DFT results

With GGA-PBEsol, we obtain for a neutral Ge vacancy (next to 3 Au) in Ba4Au5Ge3 in Cm (36-atom cell, from the pure elements) a defect formation energy of 1.23 eV.
Calculations on a neutral $\mathrm{Sc_{Ir}}$ center in tetragonal CuIr$_{2}$Sc$_{3}$ in #123 (24-atom cell, μ$_{i}$ = μ$_{i}$(pure element)) with r²SCAN yield a defect formation energy of 3.12 eV.
With GGA-PBEsol, we obtain for a neutral $\mathrm{V_{Cs}}$ center (next to 1 P) in tetragonal AsCs$_{2}$PSr$_{2}$ in #99 (24-atom cell, μ$_{i}$ = μ$_{i}$(pure element)) a defect formation energy of 1.92 eV.
With r²SCAN, we obtain for a neutral $\mathrm{V_{Zr}}$ center (14-fold site) in trigonal As$_{2}$RhZr$_{6}$ in #157 (27-atom cell, μ$_{i}$ = μ$_{i}$(pure element)) a defect formation energy of 2.42 eV.
With LDA, we obtain for a neutral H interstitial in Ni2PO5 in Fddd (32-atom cell, from the pure elements) (remark: doubtful: it includes the strain energy of another functional's geometry) a defect formation energy of -0.49 eV.
With HSE06, we obtain for a neutral Ba vacancy (next to 8 Au and 4 Ge) in Ba2Au3Ge in Pmm2 (24-atom cell, from the pure elements) (remark: doubtful: it includes the strain energy of another functional's geometry) a defect formation energy of 3.01 eV.
Calculations on a neutral $\mathrm{V_{Ti}}$ center in cubic TiW$_{3}$ in #225 (32-atom cell, W-rich growth conditions) with SCAN+rVV10 (remark: doubtful: it includes the strain energy of another functional's geometry) yield a defect formation energy of 3.69 eV.
Calculations on a neutral Ni vacancy (next to 2 Fe, 8 Ni and 2 Pt) in FePtPdNi5 in Pmmm (32-atom cell, from the pure elements) with r²SCAN yield a defect formation energy of 1.77 eV.
With r2SCAN+D3(BJ), we obtain for a neutral $\mathrm{V_{Ag}}$ center in tetragonal AgGaGeSe$_{4}$ in #82 (56-atom cell, μ$_{i}$ = μ$_{i}$(pure element)) a defect formation energy of 1.23 eV.
With r²SCAN, we obtain for a neutral $\mathrm{V_{Pt}}$ center (5-fold site) in tetragonal Al$_{4}$Ca$_{2}$InPt$_{3}$ in #115 (30-atom cell, μ$_{i}$ = μ$_{i}$(pure element)) a defect formation energy of 3.49 eV.
With HSE06, we obtain for a neutral Sc vacancy (site 1 of 2) in Sc2S in P63mc (24-atom cell, Sc-rich) (remark: doubtful: it includes the strain energy of another functional's geometry) a defect formation energy of 1.73 eV.
Calculations on a neutral $\mathrm{V_{Ag}}$ center in triclinic Ag$_{4}$Au$_{5}$Zn$_{4}$ in #2 (26-atom cell, μ$_{i}$ = μ$_{i}$(pure element)) with HSE06 (remark: doubtful: it includes the strain energy of another functional's geometry) yield a defect formation energy of 0.56 eV.
With PET-OMat-S (machine-learned potential), we obtain for a neutral Se vacancy in CdZn2SeTe2 in I-4m2 (30-atom cell, from the pure elements) a defect formation energy of 2.94 eV.
With r2SCAN+rVV10, we obtain for a neutral $\mathrm{V_{Ge}}$ center (site 1 of 3) in tetragonal CuGe$_{4}$Ni$_{3}$Y$_{2}$ in #115 (30-atom cell, μ$_{i}$ = μ$_{i}$(pure element)) a defect formation energy of 1.81 eV.
With PET-OMat-S (machine-learned potential), we obtain for a neutral $\mathrm{V_{In}}$ center (9-fold site) in hexagonal AuIn$_{2}$Ni$_{3}$ in #187 (36-atom cell, μ$_{i}$ = μ$_{i}$(pure element)) a defect formation energy of 2.30 eV.
With rSCAN, we obtain for a neutral $\mathrm{V_{Na}}$ center in cubic H$_{6}$LiNa$_{2}$Rh in #225 (40-atom cell, μ$_{i}$ = μ$_{i}$(pure element)) (remark: doubtful: it includes the strain energy of another functional's geometry) a defect formation energy of 4.06 eV.
With rVV10, we obtain for a neutral H interstitial in WMo3S6Te2 in Pm (24-atom cell, from the pure elements) a defect formation energy of 1.21 eV.
Calculations on a neutral In vacancy (next to 1 Ga, 4 In and 7 Mg) in Mg4In5Ga in P-1 (30-atom cell, from the pure elements) with r2SCAN+D3(BJ) (remark: doubtful: it includes the strain energy of another functional's geometry) yield a defect formation energy of 0.81 eV.
With GGA-PBEsol, we obtain for a neutral $\mathrm{Zn_{i}}$ center in hexagonal La$_{6}$RhZn$_{2}$ in #189 (27-atom cell, μ$_{i}$ = μ$_{i}$(pure element)) a defect formation energy of -0.40 eV.
With MACE-MPA-0 (machine-learned potential), we obtain for a neutral $\mathrm{Ti_{Ga}}$ center (next to 4 Ga, 1 Hf and 7 Ti) in orthorhombic Ga$_{6}$HfTi$_{5}$ in #71 (36-atom cell, μ$_{i}$ = μ$_{i}$(pure element)) a defect formation energy of 1.01 eV.
With N12, we obtain for a neutral $\mathrm{O_{i}}$ center in beta-CdO$_{4}$U (24-atom cell, μ$_{i}$ = μ$_{i}$(pure element)) (remark: doubtful: it includes the strain energy of another functional's geometry) a defect formation energy of 1.22 eV.
Calculations on a neutral $\mathrm{V_{Ru}}$ center in monoclinic BrCl$_{2}$Ru in #9 (32-atom cell, μ$_{i}$ = μ$_{i}$(pure element)) with vdW-DF-cx (remark: doubtful: it includes the strain energy of another functional's geometry) yield a defect formation energy of 1.48 eV.
With r2SCAN+SOC, we obtain for a neutral $\mathrm{V_{Ru}}$ center (site 2 of 4) in rhombohedral Al$_{3}$PtRu$_{4}$Ti$_{2}$ in #160 (30-atom cell, μ$_{i}$ = μ$_{i}$(pure element)) (remark: doubtful: it includes the strain energy of another functional's geometry) a defect formation energy of 2.80 eV.
With GGA-PBEsol, we obtain for a neutral $\mathrm{V_{Ge}}$ center (site 3 of 10) in rhombohedral Ge$_{5}$Si$_{2}$ in #160 (42-atom cell, Si-rich growth conditions) (remark: doubtful: a label or description may not fit the structure that was computed) a defect formation energy of 2.19 eV.